Relaxed structures from a DFT study of CH3OH adsorbed on Mo(110) precovered with 2.3 acac per nm²

They can include metastable forms and reference structures, such as a clean host or a free molecule. Learned potentials proposed many of the starting structures, and made any amorphous part.

A slab (C21H32Mo100O9), relaxed in rev-vdW-DF2 with the first 50 atoms held:
162
Lattice="13.6343 0 0 -4.5448 12.8545 0 0 0 25" pbc="T T F"
Mo 0 0 6
Mo 2.727 0 6
Mo 5.454 0 6
Mo 8.181 0 6
Mo 10.907 0 6
Mo -0.909 2.571 6
Mo 1.818 2.571 6
Mo 4.545 2.571 6
Mo 7.272 2.571 6
Mo 9.998 2.571 6
Mo -1.818 5.142 6
Mo 0.909 5.142 6
Mo 3.636 5.142 6
Mo 6.363 5.142 6
Mo 9.089 5.142 6
Mo -2.727 7.713 6
Mo 0 7.713 6
Mo 2.727 7.713 6
Mo 5.454 7.713 6
Mo 8.181 7.713 6
Mo -3.636 10.284 6
Mo -0.909 10.284 6
Mo 1.818 10.284 6
Mo 4.545 10.284 6
Mo 7.272 10.284 6
Mo 0.909 1.286 8.226
Mo 3.636 1.286 8.226
Mo 6.363 1.286 8.226
Mo 9.089 1.286 8.226
Mo 11.816 1.286 8.226
Mo 0 3.856 8.226
Mo 2.727 3.856 8.226
Mo 5.454 3.856 8.226
Mo 8.181 3.856 8.226
Mo 10.907 3.856 8.226
Mo -0.909 6.427 8.226
Mo 1.818 6.427 8.226
Mo 4.545 6.427 8.226
Mo 7.272 6.427 8.226
Mo 9.999 6.427 8.226
Mo -1.818 8.998 8.226
Mo 0.909 8.998 8.226
Mo 3.636 8.998 8.226
Mo 6.363 8.998 8.226
Mo 9.089 8.998 8.226
Mo -2.727 11.569 8.226
Mo 0 11.569 8.226
Mo 2.727 11.569 8.226
Mo 5.454 11.569 8.226
Mo 8.181 11.569 8.226
Mo 5.477 0.031 10.42
Mo 8.192 0.013 10.409
Mo 9.09 5.136 10.446
Mo -1.809 5.162 10.422
Mo 0.9 5.165 10.448
Mo 6.373 5.155 10.41
Mo -2.722 7.699 10.435
Mo -0.01 7.711 10.449
Mo 5.462 7.687 10.408
Mo -3.603 10.31 10.426
Mo -4.517 12.852 10.446
Mo 2.764 0.01 10.463
Mo 1.799 2.562 10.47
Mo 4.513 2.59 10.502
Mo 7.274 2.581 10.456
Mo 10.014 2.55 10.487
Mo 12.71 2.562 10.496
Mo 3.629 5.124 10.493
Mo 2.735 7.722 10.453
Mo 8.162 7.722 10.482
Mo -0.903 10.292 10.478
Mo 1.795 10.3 10.463
Mo 4.539 10.288 10.459
Mo 7.273 10.268 10.477
Mo 6.355 12.834 10.452
Mo 6.409 1.293 12.536
Mo 3.643 8.955 12.548
Mo 0.88 1.162 12.615
Mo 9.084 1.296 12.645
Mo -0.079 3.816 12.64
Mo 8.128 3.912 12.586
Mo 1.777 6.391 12.593
Mo 4.507 6.372 12.646
Mo 10.052 6.381 12.577
Mo -1.825 8.973 12.617
Mo 0.88 8.973 12.639
Mo 9.14 8.974 12.608
Mo 5.386 11.525 12.605
Mo 8.158 11.472 12.645
Mo -2.736 11.567 12.645
Mo 2.727 11.575 12.636
Mo 11.811 1.156 12.669
Mo 3.685 1.381 12.665
Mo 2.608 3.832 12.672
Mo 5.556 3.909 12.701
Mo 10.849 3.934 12.686
Mo 7.325 6.446 12.652
Mo -0.923 6.462 12.687
Mo 6.193 8.921 12.688
Mo 0.042 11.683 12.697
O 2.395 9.921 14.056
O 10.488 1.648 14.246
O -0.391 1.425 14.256
O 3.509 2.821 14.305
O 7.127 7.867 14.277
O -2.215 10.327 14.314
O 5.971 10.393 14.272
O 2.257 5.325 14.361
C 0.157 10.377 14.467
C 3.527 5.903 14.641
C 8.332 8.52 14.627
C 7.225 10.934 14.647
C 1.512 10.952 14.555
C -1.094 11.114 14.637
C -0.305 2.78 14.665
C 10.685 2.974 14.687
C 4.681 3.499 14.696
C 4.658 4.964 14.726
H 0.097 9.259 14.66
C 8.344 9.985 14.666
C 12.044 3.476 14.755
H 0.648 5.895 14.992
O -0.291 6.223 14.955
H 9.214 10.363 15.213
H -1.525 4.41 15.316
H 5.496 5.374 15.3
H 8.664 3.211 15.404
H 9.303 6.744 15.393
H 5.682 1.75 15.464
H 2.706 7.715 15.491
H 1.612 2.501 15.635
H -2.327 12.557 15.643
C 3.453 6.944 15.737
C 9.093 7.783 15.703
H 3.112 11.911 15.65
H 6.334 12.623 15.657
C 5.437 2.776 15.784
C 9.698 3.387 15.75
C 2.072 11.585 15.809
C 7.119 11.873 15.825
C -1.375 12.027 15.807
C 0.622 2.923 15.853
H 4.422 7.451 15.859
H -1.491 7.621 15.854
H 10.044 8.29 15.912
H -0.593 12.786 15.929
H 6.376 3.292 16.023
H 9.802 4.453 15.993
H 8.067 12.409 15.975
H 0.763 3.977 16.128
C -0.58 7.057 16.089
H 1.482 12.463 16.099
H 0.245 7.761 16.283
H 8.495 7.751 16.634
H 2.054 10.859 16.644
H 0.186 2.395 16.723
H 4.819 2.72 16.702
H 9.86 2.794 16.671
H 3.18 6.471 16.701
H 6.883 11.302 16.742
H -1.454 11.444 16.744
H -0.747 6.431 16.98

A slab (C21H32Mo100O9), relaxed in rev-vdW-DF2 with the first 50 atoms held:
162
Lattice="13.6343 0 0 -4.5448 12.8545 0 0 0 25" pbc="T T F"
Mo 0 0 6
Mo 2.727 0 6
Mo 5.454 0 6
Mo 8.181 0 6
Mo 10.907 0 6
Mo -0.909 2.571 6
Mo 1.818 2.571 6
Mo 4.545 2.571 6
Mo 7.272 2.571 6
Mo 9.998 2.571 6
Mo -1.818 5.142 6
Mo 0.909 5.142 6
Mo 3.636 5.142 6
Mo 6.363 5.142 6
Mo 9.089 5.142 6
Mo -2.727 7.713 6
Mo 0 7.713 6
Mo 2.727 7.713 6
Mo 5.454 7.713 6
Mo 8.181 7.713 6
Mo -3.636 10.284 6
Mo -0.909 10.284 6
Mo 1.818 10.284 6
Mo 4.545 10.284 6
Mo 7.272 10.284 6
Mo 0.909 1.286 8.226
Mo 3.636 1.286 8.226
Mo 6.363 1.286 8.226
Mo 9.089 1.286 8.226
Mo 11.816 1.286 8.226
Mo 0 3.856 8.226
Mo 2.727 3.856 8.226
Mo 5.454 3.856 8.226
Mo 8.181 3.856 8.226
Mo 10.907 3.856 8.226
Mo -0.909 6.427 8.226
Mo 1.818 6.427 8.226
Mo 4.545 6.427 8.226
Mo 7.272 6.427 8.226
Mo 9.999 6.427 8.226
Mo -1.818 8.998 8.226
Mo 0.909 8.998 8.226
Mo 3.636 8.998 8.226
Mo 6.363 8.998 8.226
Mo 9.089 8.998 8.226
Mo -2.727 11.569 8.226
Mo 0 11.569 8.226
Mo 2.727 11.569 8.226
Mo 5.454 11.569 8.226
Mo 8.181 11.569 8.226
Mo 5.472 0.025 10.433
Mo 8.183 0 10.407
Mo -0.902 2.596 10.432
Mo 3.645 5.141 10.409
Mo 6.34 5.139 10.405
Mo -1.817 5.151 10.42
Mo -0.015 7.709 10.434
Mo 7.287 10.312 10.438
Mo -0.007 0.02 10.473
Mo 10.902 0.009 10.482
Mo 1.829 2.543 10.49
Mo 4.52 2.565 10.491
Mo 7.264 2.584 10.477
Mo 10.004 2.568 10.482
Mo 0.904 5.149 10.453
Mo 9.082 5.134 10.473
Mo 2.717 7.727 10.476
Mo 5.448 7.715 10.471
Mo 8.168 7.722 10.465
Mo 10.901 7.693 10.452
Mo -3.642 10.311 10.451
Mo -0.912 10.283 10.473
Mo 1.827 10.276 10.489
Mo 4.543 10.289 10.463
Mo -1.827 12.842 10.465
Mo -0.05 3.874 12.526
Mo 1.752 6.415 12.544
Mo 6.35 1.243 12.588
Mo 9.021 1.211 12.65
Mo 8.125 3.884 12.604
Mo 2.699 3.96 12.646
Mo 4.535 6.384 12.576
Mo 10.054 6.397 12.572
Mo 8.991 8.945 12.604
Mo -1.806 8.969 12.565
Mo 6.312 8.971 12.646
Mo 8.141 11.539 12.639
Mo -0.044 11.591 12.646
Mo 2.686 11.552 12.639
Mo 5.429 11.617 12.587
Mo 3.636 1.236 12.699
Mo 0.951 1.33 12.66
Mo 11.872 1.34 12.721
Mo 10.868 3.822 12.656
Mo 5.409 3.874 12.694
Mo 7.23 6.314 12.662
Mo -0.969 6.44 12.678
Mo 0.87 8.937 12.719
Mo 3.673 8.931 12.742
Mo -2.83 11.466 12.671
O 8.719 7.325 14.041
O 9.423 2.95 14.074
O 2.328 10.024 14.113
O 5.103 1.63 14.252
O 2.339 1.789 14.287
O -2.292 10.237 14.319
O 6.818 11.612 14.313
O 4.098 7.582 14.351
C 10.594 0.993 14.493
C 6.474 7.722 14.453
C 7.811 8.352 14.525
C 0.079 10.387 14.473
C 11.724 0.077 14.648
C 10.694 2.463 14.571
C 1.399 11.03 14.562
C -1.203 11.072 14.632
H 9.571 0.566 14.734
C 5.159 2.967 14.722
C 2.519 3.129 14.697
H 6.461 6.622 14.731
C 5.188 8.414 14.653
H 0.084 9.269 14.715
C 3.87 3.635 14.825
O -0.789 6.387 15.01
H 0.06 6.893 15.02
H 0.455 3.446 15.256
H 3.912 4.586 15.366
H 7.132 2.749 15.572
H 9.379 9.393 15.594
C 1.468 3.594 15.673
H 11.126 4.274 15.671
H 10.916 6.544 15.698
H -1.844 8.098 15.665
H 2.957 12.043 15.652
H 8.92 12.222 15.677
H -2.463 12.469 15.679
C 12.672 0.116 15.823
C 11.098 3.188 15.834
C 8.347 9.042 15.755
C 1.894 11.782 15.774
C -1.492 11.97 15.809
H 13.155 1.095 15.927
C 6.145 3.147 15.852
H 1.584 4.663 15.898
C -1.75 7.024 15.888
C 4.949 9.284 15.864
H 3.915 9.648 15.861
H 5.622 10.152 15.869
H 1.34 12.722 15.894
H -0.736 12.758 15.911
H 7.73 9.917 15.992
H 6.263 4.214 16.091
H 12.096 2.872 16.16
H 1.539 3.018 16.618
H 10.377 2.967 16.643
H 8.334 8.35 16.618
H 1.78 11.174 16.691
H -1.521 11.374 16.741
H 5.795 2.623 16.763
H 5.113 8.699 16.788
H 7.593 12.736 16.764
H -1.447 6.867 16.935

A slab (C21H32Mo100O9), relaxed in rev-vdW-DF2 with the first 50 atoms held:
162
Lattice="13.6343 0 0 -4.5448 12.8545 0 0 0 25" pbc="T T F"
Mo 0 0 6
Mo 2.727 0 6
Mo 5.454 0 6
Mo 8.181 0 6
Mo 10.907 0 6
Mo -0.909 2.571 6
Mo 1.818 2.571 6
Mo 4.545 2.571 6
Mo 7.272 2.571 6
Mo 9.998 2.571 6
Mo -1.818 5.142 6
Mo 0.909 5.142 6
Mo 3.636 5.142 6
Mo 6.363 5.142 6
Mo 9.089 5.142 6
Mo -2.727 7.713 6
Mo 0 7.713 6
Mo 2.727 7.713 6
Mo 5.454 7.713 6
Mo 8.181 7.713 6
Mo -3.636 10.284 6
Mo -0.909 10.284 6
Mo 1.818 10.284 6
Mo 4.545 10.284 6
Mo 7.272 10.284 6
Mo 0.909 1.286 8.226
Mo 3.636 1.286 8.226
Mo 6.363 1.286 8.226
Mo 9.089 1.286 8.226
Mo 11.816 1.286 8.226
Mo 0 3.856 8.226
Mo 2.727 3.856 8.226
Mo 5.454 3.856 8.226
Mo 8.181 3.856 8.226
Mo 10.907 3.856 8.226
Mo -0.909 6.427 8.226
Mo 1.818 6.427 8.226
Mo 4.545 6.427 8.226
Mo 7.272 6.427 8.226
Mo 9.999 6.427 8.226
Mo -1.818 8.998 8.226
Mo 0.909 8.998 8.226
Mo 3.636 8.998 8.226
Mo 6.363 8.998 8.226
Mo 9.089 8.998 8.226
Mo -2.727 11.569 8.226
Mo 0 11.569 8.226
Mo 2.727 11.569 8.226
Mo 5.454 11.569 8.226
Mo 8.181 11.569 8.226
Mo 5.477 0.031 10.42
Mo 8.192 0.012 10.41
Mo 9.09 5.136 10.446
Mo -1.809 5.162 10.422
Mo 0.899 5.165 10.448
Mo 6.373 5.155 10.41
Mo -2.722 7.699 10.435
Mo -0.011 7.711 10.449
Mo 5.462 7.686 10.409
Mo -3.603 10.31 10.425
Mo -4.517 12.852 10.446
Mo 2.764 0.01 10.463
Mo 1.799 2.562 10.47
Mo 4.513 2.59 10.502
Mo 7.274 2.58 10.456
Mo 10.014 2.551 10.487
Mo 12.71 2.562 10.496
Mo 3.629 5.124 10.492
Mo 2.735 7.722 10.452
Mo 8.162 7.722 10.482
Mo -0.904 10.292 10.478
Mo 1.795 10.3 10.463
Mo 4.538 10.288 10.459
Mo 7.272 10.268 10.477
Mo 6.355 12.835 10.451
Mo 6.409 1.293 12.537
Mo 3.642 8.955 12.547
Mo 0.879 1.161 12.616
Mo 9.083 1.295 12.645
Mo -0.079 3.814 12.639
Mo 8.128 3.912 12.586
Mo 1.777 6.39 12.593
Mo 4.506 6.37 12.646
Mo 10.052 6.381 12.577
Mo -1.827 8.972 12.618
Mo 0.879 8.972 12.638
Mo 9.138 8.976 12.61
Mo 5.387 11.522 12.609
Mo 8.153 11.473 12.642
Mo -2.735 11.567 12.644
Mo 2.725 11.574 12.637
Mo 11.81 1.158 12.666
Mo 3.684 1.381 12.665
Mo 2.608 3.832 12.672
Mo 5.556 3.908 12.701
Mo 10.849 3.934 12.687
Mo 7.325 6.446 12.653
Mo -0.924 6.462 12.687
Mo 6.193 8.92 12.686
Mo 0.041 11.682 12.697
O 2.392 9.919 14.055
O 10.487 1.65 14.244
O -0.392 1.417 14.258
O 3.509 2.82 14.305
O 7.126 7.868 14.277
O -2.218 10.326 14.313
O 5.953 10.384 14.278
O 2.257 5.324 14.361
C 0.154 10.375 14.466
C 3.527 5.901 14.641
C 8.328 8.526 14.626
C 7.204 10.934 14.643
C 1.509 10.95 14.554
C -1.097 11.112 14.637
C -0.303 2.772 14.663
C 10.688 2.975 14.686
C 4.681 3.498 14.696
C 4.657 4.963 14.727
H 0.094 9.257 14.661
C 8.332 9.994 14.658
C 12.049 3.474 14.751
H 0.649 5.894 14.99
O -0.29 6.221 14.953
H 9.198 10.377 15.208
H -1.517 4.408 15.313
H 5.495 5.372 15.302
H 8.67 3.217 15.409
H 9.3 6.76 15.411
H 5.683 1.747 15.459
H 2.703 7.712 15.492
H 1.613 2.488 15.634
H -2.331 12.554 15.645
C 3.451 6.943 15.737
C 9.087 7.801 15.71
H 3.109 11.905 15.653
H 6.305 12.618 15.655
C 5.438 2.773 15.781
C 9.704 3.39 15.752
C 2.069 11.581 15.81
C 7.097 11.873 15.821
C -1.378 12.025 15.807
C 0.625 2.916 15.851
H 4.42 7.451 15.859
H -1.51 7.589 15.87
H 10.037 8.312 15.917
H -0.596 12.784 15.929
H 6.378 3.288 16.019
H 9.812 4.456 15.994
H 8.041 12.417 15.968
H 0.771 3.971 16.12
C -0.584 7.045 16.093
H 1.479 12.46 16.099
H 0.228 7.766 16.281
H 8.488 7.777 16.641
H 2.048 10.855 16.644
H 0.186 2.394 16.723
H 4.822 2.716 16.7
H 9.868 2.797 16.673
H 3.179 6.47 16.701
H 6.867 11.3 16.738
H -1.456 11.441 16.744
H -0.728 6.413 16.985

A slab (C21H32Mo100O9), relaxed in rev-vdW-DF2 with the first 50 atoms held:
162
Lattice="13.6343 0 0 -4.5448 12.8545 0 0 0 25" pbc="T T F"
Mo 0 0 6
Mo 2.727 0 6
Mo 5.454 0 6
Mo 8.181 0 6
Mo 10.907 0 6
Mo -0.909 2.571 6
Mo 1.818 2.571 6
Mo 4.545 2.571 6
Mo 7.272 2.571 6
Mo 9.998 2.571 6
Mo -1.818 5.142 6
Mo 0.909 5.142 6
Mo 3.636 5.142 6
Mo 6.363 5.142 6
Mo 9.089 5.142 6
Mo -2.727 7.713 6
Mo 0 7.713 6
Mo 2.727 7.713 6
Mo 5.454 7.713 6
Mo 8.181 7.713 6
Mo -3.636 10.284 6
Mo -0.909 10.284 6
Mo 1.818 10.284 6
Mo 4.545 10.284 6
Mo 7.272 10.284 6
Mo 0.909 1.286 8.226
Mo 3.636 1.286 8.226
Mo 6.363 1.286 8.226
Mo 9.089 1.286 8.226
Mo 11.816 1.286 8.226
Mo 0 3.856 8.226
Mo 2.727 3.856 8.226
Mo 5.454 3.856 8.226
Mo 8.181 3.856 8.226
Mo 10.907 3.856 8.226
Mo -0.909 6.427 8.226
Mo 1.818 6.427 8.226
Mo 4.545 6.427 8.226
Mo 7.272 6.427 8.226
Mo 9.999 6.427 8.226
Mo -1.818 8.998 8.226
Mo 0.909 8.998 8.226
Mo 3.636 8.998 8.226
Mo 6.363 8.998 8.226
Mo 9.089 8.998 8.226
Mo -2.727 11.569 8.226
Mo 0 11.569 8.226
Mo 2.727 11.569 8.226
Mo 5.454 11.569 8.226
Mo 8.181 11.569 8.226
Mo 5.469 0.021 10.422
Mo 8.209 0.013 10.448
Mo -0.893 2.59 10.408
Mo 1.83 2.559 10.425
Mo 6.37 5.14 10.409
Mo 0.909 5.17 10.448
Mo 11.782 5.154 10.441
Mo -2.706 7.722 10.422
Mo -0.011 7.694 10.448
Mo 2.736 7.734 10.445
Mo 5.48 7.711 10.43
Mo 4.541 10.272 10.438
Mo 10.903 0.005 10.468
Mo 4.522 2.576 10.482
Mo 7.283 2.566 10.459
Mo 10.007 2.571 10.481
Mo 3.629 5.137 10.478
Mo 9.067 5.142 10.486
Mo 8.186 7.699 10.498
Mo -3.615 10.289 10.456
Mo -0.919 10.3 10.506
Mo 1.797 10.297 10.461
Mo 7.285 10.256 10.45
Mo -4.528 12.846 10.478
Mo -1.806 12.848 10.499
Mo 6.398 1.272 12.541
Mo -0.075 3.839 12.468
Mo 0.86 1.242 12.605
Mo 3.712 1.362 12.649
Mo 10.894 3.828 12.61
Mo 5.493 3.862 12.628
Mo 4.479 6.344 12.628
Mo 1.8 6.386 12.626
Mo 0.884 8.936 12.639
Mo -1.803 8.973 12.594
Mo 3.703 8.987 12.562
Mo 2.651 11.543 12.592
Mo 5.489 11.528 12.578
Mo 8.121 11.493 12.575
Mo 9.057 1.199 12.713
Mo 11.856 1.307 12.703
Mo 2.576 3.788 12.656
Mo 8.222 3.858 12.667
Mo -0.943 6.427 12.723
Mo 7.185 6.383 12.655
Mo 10.119 6.425 12.66
Mo 6.248 8.932 12.654
Mo 9.037 8.916 12.654
Mo -0.019 11.656 12.725
Mo -2.805 11.494 12.791
O 2.384 9.89 14.032
O 0.865 0.062 14.331
O 3.428 2.749 14.316
O 8.047 5.325 14.275
O 6.888 7.79 14.296
O 5.142 12.746 14.318
O 2.173 5.229 14.371
O -2.21 10.187 14.379
C 12.089 0.069 14.501
C 0.159 10.316 14.462
C 1.503 10.917 14.544
C -0.281 0.817 14.625
C 4.618 3.428 14.636
C 4.599 4.898 14.65
C 3.442 5.822 14.615
H 0.132 9.193 14.643
C 10.775 0.695 14.702
C 9.256 5.952 14.655
C 9.27 7.418 14.696
C 8.138 8.358 14.65
C -1.11 11.004 14.706
H 7.604 11.802 14.662
H 0.559 5.64 14.959
O -0.368 6.01 14.963
H 5.442 5.312 15.217
H 10.114 7.813 15.273
H 5.621 1.689 15.423
H 10.109 4.135 15.424
H 2.653 7.625 15.519
H 1.05 2.192 15.596
H 3.116 11.912 15.586
C 0.018 1.831 15.715
H -0.648 2.701 15.654
C 5.428 2.736 15.708
C 9.968 5.181 15.738
C 3.401 6.845 15.731
H 7.169 9.985 15.678
H 9.427 1.949 15.807
H 4.378 7.341 15.832
C 8.019 9.301 15.827
C 2.085 11.575 15.774
C 10.406 1.467 15.946
H 6.396 3.236 15.854
H -1.354 7.579 15.868
H 8.939 9.894 15.947
H -2.314 12.301 15.933
H 10.954 5.606 15.955
C -0.471 6.954 16.05
C -1.334 11.812 15.962
H 0.421 7.597 16.095
H 1.49 12.449 16.066
H -0.572 12.593 16.075
H 11.138 2.237 16.207
H 2.094 10.862 16.62
H -0.084 1.372 16.717
H 4.874 2.74 16.667
H 9.364 5.179 16.666
H 3.153 6.356 16.693
H 10.323 0.765 16.797
H 7.841 8.733 16.76
H -1.288 11.149 16.846
H -0.583 6.41 17.001

A slab (C21H32Mo100O9), relaxed in rev-vdW-DF2 with the first 50 atoms held:
162
Lattice="13.6343 0 0 -4.5448 12.8545 0 0 0 25" pbc="T T F"
Mo 0 0 6
Mo 2.727 0 6
Mo 5.454 0 6
Mo 8.181 0 6
Mo 10.907 0 6
Mo -0.909 2.571 6
Mo 1.818 2.571 6
Mo 4.545 2.571 6
Mo 7.272 2.571 6
Mo 9.998 2.571 6
Mo -1.818 5.142 6
Mo 0.909 5.142 6
Mo 3.636 5.142 6
Mo 6.363 5.142 6
Mo 9.089 5.142 6
Mo -2.727 7.713 6
Mo 0 7.713 6
Mo 2.727 7.713 6
Mo 5.454 7.713 6
Mo 8.181 7.713 6
Mo -3.636 10.284 6
Mo -0.909 10.284 6
Mo 1.818 10.284 6
Mo 4.545 10.284 6
Mo 7.272 10.284 6
Mo 0.909 1.286 8.226
Mo 3.636 1.286 8.226
Mo 6.363 1.286 8.226
Mo 9.089 1.286 8.226
Mo 11.816 1.286 8.226
Mo 0 3.856 8.226
Mo 2.727 3.856 8.226
Mo 5.454 3.856 8.226
Mo 8.181 3.856 8.226
Mo 10.907 3.856 8.226
Mo -0.909 6.427 8.226
Mo 1.818 6.427 8.226
Mo 4.545 6.427 8.226
Mo 7.272 6.427 8.226
Mo 9.999 6.427 8.226
Mo -1.818 8.998 8.226
Mo 0.909 8.998 8.226
Mo 3.636 8.998 8.226
Mo 6.363 8.998 8.226
Mo 9.089 8.998 8.226
Mo -2.727 11.569 8.226
Mo 0 11.569 8.226
Mo 2.727 11.569 8.226
Mo 5.454 11.569 8.226
Mo 8.181 11.569 8.226
Mo 8.202 0.011 10.431
Mo 1.83 2.58 10.415
Mo 7.255 2.559 10.434
Mo 9.068 5.121 10.436
Mo 0.915 5.165 10.449
Mo 6.383 5.165 10.444
Mo -0.002 7.736 10.421
Mo -3.614 10.32 10.422
Mo 7.255 10.269 10.449
Mo 6.372 12.841 10.422
Mo 2.74 0.019 10.466
Mo -0.88 2.558 10.457
Mo 4.536 2.572 10.481
Mo 10.004 2.571 10.459
Mo 3.643 5.13 10.476
Mo -1.801 5.151 10.453
Mo 2.732 7.683 10.461
Mo 5.447 7.716 10.452
Mo 8.194 7.7 10.474
Mo 10.905 7.706 10.482
Mo -0.913 10.319 10.469
Mo 1.816 10.289 10.492
Mo 4.526 10.282 10.479
Mo 0.918 12.847 10.48
Mo 9.091 12.844 10.473
Mo 10.894 3.843 12.519
Mo 11.735 1.16 12.649
Mo 0.93 1.278 12.648
Mo 3.73 1.326 12.63
Mo 6.401 1.277 12.633
Mo 9.043 1.262 12.552
Mo -0.002 3.786 12.609
Mo 5.598 3.846 12.612
Mo 9.993 6.261 12.642
Mo 1.714 6.466 12.585
Mo 7.263 6.525 12.617
Mo -1.908 8.899 12.62
Mo 0.94 8.968 12.599
Mo 6.358 8.969 12.582
Mo 9.067 9.024 12.626
Mo 5.44 11.547 12.648
Mo 8.163 11.537 12.617
Mo 2.67 3.818 12.664
Mo 8.206 3.795 12.684
Mo -0.921 6.413 12.687
Mo 4.574 6.35 12.741
Mo 3.593 8.945 12.663
Mo -0.086 11.531 12.699
Mo -2.739 11.563 12.672
Mo 2.736 11.632 12.748
O 12.181 2.939 14.043
O 2.784 5.412 14.083
O 5.089 9.897 14.085
O 3.563 2.77 14.299
O -2.222 6.287 14.338
O 8.693 6.685 14.308
O 0.478 10.25 14.303
O -4.079 11.561 14.336
C -0.285 0.964 14.454
C -0.171 2.438 14.501
C 2.851 10.309 14.5
C 0.838 0.034 14.623
C -2.047 7.665 14.596
C 8.943 8.049 14.624
C 10.351 8.503 14.599
C 4.19 10.924 14.568
H 12.327 0.558 14.733
C 4.818 3.304 14.652
H 2.816 9.198 14.72
C 1.592 11.034 14.682
C 4.966 4.734 14.81
C 3.969 5.798 14.766
O 8.332 4.182 14.943
H 8.517 5.168 14.982
H 5.784 1.413 15.094
H -3.159 9.419 15.19
H 5.868 5.011 15.367
H 0.234 4.286 15.543
H 6.999 8.355 15.514
C 5.594 2.396 15.57
H 9.168 2.43 15.627
H 10.296 3.822 15.612
H -0.164 7.356 15.607
H 5.793 11.88 15.649
C 0.327 3.2 15.71
C 8.059 8.556 15.739
H -1.988 12.179 15.685
C 1.796 0.114 15.788
H 2.317 1.08 15.819
H 6.556 2.843 15.845
C 9.262 3.507 15.82
H 2.985 7.422 15.772
C -1.112 7.895 15.765
C 4.738 11.607 15.802
H 1.389 2.984 15.889
H -0.879 8.963 15.878
H 8.187 9.639 15.873
H 0.358 12.347 15.866
C 3.73 6.644 15.985
C 1.296 11.782 15.959
H 4.183 12.532 16.007
H 2.097 12.482 16.222
H 4.665 7.133 16.298
H 5.007 2.194 16.488
H -0.257 2.93 16.609
H -1.58 7.524 16.696
H 8.318 8.051 16.691
H 4.668 10.942 16.683
H -3.285 12.816 16.743
H 3.359 6.029 16.827
H 1.18 11.058 16.788
H 8.998 3.73 16.866
